orthorhombic MgAlSbTe [Pmn21], Zr-for-Al substitution (Zr_{Al}) by the study of a defect in HSE06 (with r2SCAN+rVV10's lattice and size correction) => Zr donor level below the conduction band minimum (HSE06) 1.11 eV, acceptor transition level of the defect above the valence band maximum (HSE06) 2.18 eV, deepest defect level from the nearest band edge (HSE06) 1.11 eV
hexagonal CaAlSbTe [P63mc], Zr-for-Al substitution (Zr_{Al}) by the study of a defect in HSE06 (with r2SCAN+rVV10's lattice and size correction) => Zr donor level below the conduction band minimum (HSE06) 0.78 eV, acceptor transition level of the defect above the valence band maximum (HSE06) 1.32 eV, deepest defect level from the nearest band edge (HSE06) 0.78 eV
monoclinic AsSeCl [P21/c], Zr-for-As substitution (Zr_{As}) by the study of a defect in HSE06 (in r2SCAN+rVV10's lattice) => Zr donor level below the conduction band minimum (HSE06) 0.41 eV, acceptor transition level of the defect above the valence band maximum (HSE06) 1.80 eV, deepest defect level from the nearest band edge (HSE06) 0.41 eV
orthorhombic CdAlSbTe [Pmn21], Zr-for-Al substitution (Zr_{Al}) by the study of a defect in HSE06 (with r2SCAN+rVV10's lattice and size correction) => Zr donor level below the conduction band minimum (HSE06) 0.71 eV, deepest defect level from the nearest band edge (HSE06) 0.71 eV
zinc-blende aluminium antimonide, Zr-for-Al substitution (Zr_{Al}) by the study of a defect in HSE06 (with r2SCAN+rVV10's lattice and size correction) => Zr donor level below the conduction band minimum (HSE06) 0.89 eV, acceptor transition level of the defect above the valence band maximum (HSE06) 1.56 eV, deepest defect level from the nearest band edge (HSE06) 0.87 eV
LHO pyrochlore, Zr-for-La substitution (Zr_{La}) by the study of a defect in HSE06 (with r2SCAN's lattice and size correction) => Zr donor level below the conduction band minimum (HSE06) 0.96 eV, acceptor transition level of the defect above the valence band maximum (HSE06) 5.10 eV, deepest defect level from the nearest band edge (HSE06) 0.96 eV